Computed values

RbPdCd3 (R-3m), (01-12) surface plane by r²SCAN+rVV10 => surface energy 0.6 J/m²
Ga2AlN3 (Cmc21), (010) surface plane by r²SCAN => surface energy 2.0 J/m²
SbAsSe3 (Pnma), (102) surface plane by r²SCAN+rVV10 => surface energy 0.2 J/m²
Ba2AlGe2 (C2/m), (11-1) surface plane by r²SCAN => surface energy 0.2 J/m²